Within r2SCAN+rVV10, YAgMgTe3 (space group P21/m) is found to have an elastic constant (C11) of 62.3 GPa, an elastic constant (C12) of 24.9 GPa, an elastic constant (C13) of 40.4 GPa, an elastic constant (C22) of 95.9 GPa, an elastic constant (C23) of 44.4 GPa and an elastic constant (C33) of 69.6 GPa.
Within DFT-r2SCAN, BaInAl (space group Pnma) is found to have an elastic constant (C11) of 78.7 GPa, an elastic constant (C12) of 18.2 GPa, an elastic constant (C13) of 28.5 GPa, an elastic constant (C22) of 73.0 GPa, an elastic constant (C23) of 19.0 GPa and an elastic constant (C33) of 49.9 GPa.